DFT results

Ca2Y2HfCO2N2 (I4/mmm) | r2SCAN | net magnetic moment: 0.0 μB per atom
orthorhombic perovskite yttrium scandate | HSE06 | net magnetic moment: 0.0 μB per atom
ScFe2Ge (I4/mmm, tetragonal) | r2SCAN | net magnetic moment: 1.2 μB per atom
K4Hg2PoSe (R-3m, rhombohedral) | r2SCAN+rVV10 | net magnetic moment: 0.0 μB per atom